Simulation summary

Formula & Symmetry & System & measured & Method & Remark & Result \\
\hline
Ba$_{2}$TiSnO$_{6}$ & Fm$\bar{3}$m & - & - & DFT (LDA) & - & theoretical lowest direct bandgap 2.979 eV \\
InBiGaAlSb4 & Aem2 & -3% biaxial strain in the (100) plane & - & DFT-r2SCAN & - & mean atomic volume 33 A^3/atom \\
ZrSe$_{2}$ & P$\bar{3}$m1 & -1.5% axial strain in the [11$\bar{2}$0] direction & - & DFT (LDA) & - & frequency of the lowest Γ-point optical mode (negative values denote imaginary frequencies) 104.0 cm⁻¹ \\
HgPtF₆ & No. 166 & - & - & SevenNet-0 (machine-learned potential) & doubtful: it relaxed to a cell whose proportions differ from the given one's by over 8% & elastic stiffness coefficient c$_{11}$ 16.14 GPa; elastic stiffness coefficient c$_{12}$ 8.65 GPa; elastic stiffness coefficient c$_{13}$ 18.20 GPa; elastic stiffness coefficient c$_{33}$ 118.0 GPa; elastic stiffness coefficient c$_{44}$ 17.13 GPa \\
M'-YTaO4 & P2/c & +1.2% biaxial strain in the (001) plane & - & DFT-PBEsol & - & longest Y bond length in the first coordination shell 2.553 Å; ε$_{⊥}$ (normal to the (001) plane) -0.794 % \\
TaWO$_{4}$ & P$\bar{4}$2$_{1}$m & - & - & DFT-PBEsol & - & mean atomic volume 11 A^3/atom \\
NbCo & Pm-3m & - & - & DFT-PBEsol & - & mean density of states in a window of roughly ±0.2 eV centred on E$_{F}$ 0.989 states/eV per atom; mean carrier speed at the Fermi energy 3.137 10⁵ m/s; spin polarization around the Fermi energy 8.96 %; largest atomic spin magnetic moment 1.368 μB \\
HgCd$_{4}$Te$_{5}$ & I$\bar{4}$ & - & - & Stillinger-Weber (force field) & - & mean atomic volume 34 A^3/atom \\
NaInO$_{2}$ & R$\bar{3}$m & 20 GPa & NaInO2 (R-3m) at ambient pressure: band gap 3.9 eV (powder) & WC & - & theoretical VBM–CBM gap 2.6 eV \\
CoAuTl$_{2}$Al$_{2}$ & R$\bar{3}$m & - & - & MACE-MPA-0 (machine-learned potential) & - & formation energy from the elements 0.0 eV/atom \\
orthorhombic GeSe & - & - & band gap 1.08 eV (indirect) & SCAN & - & theoretical VBM–CBM gap 0.8 eV \\
FeNbS$_{4}$ & P$\bar{6}$m2 & - & - & DFT-r2SCAN & - & mean density of states in a window of roughly ±0.2 eV centred on E$_{F}$ 0.492 states/eV per atom; spin polarization around the Fermi energy -20.97 %; largest atomic spin magnetic moment 2.534 μB \\